Computed values

Formula	Space group	System	Method	Remark	Frequency below which phonons carry 50% of the heat [THz]	MFP below which phonons contribute 50% of the lattice thermal conductivity [nm]
3C-SiC	F-43m	Cl on C's site, charge +1, no free-carrier scattering, 1e20 defects/cm³, 300 K, relaxation-time approximation	r2SCAN + T-matrix and Boltzmann transport	this method missed its lab check on dopants that give free carriers; the defect's scattering is probably a little low; may not be converged in the phonon mesh	2.1	2800